Compound & Case & Method & Closest vanadium–oxygen distance, charge state -1 [Å] & V displacement from the ideal lattice site, charge state -1 [Å] & Closest vanadium–oxygen distance, charge state -2 [Å] & V displacement from the ideal lattice site, charge state -2 [Å] & Closest vanadium–oxygen distance, charge state -3 [Å] & V displacement from the ideal lattice site, charge state -3 [Å] \\
\hline
trigonal YOF & vanadium at the yttrium position & DD-RSH-CAM & 2.10 & 0.24 & 2.09 & 0.88 & 2.08 & 0.91 \\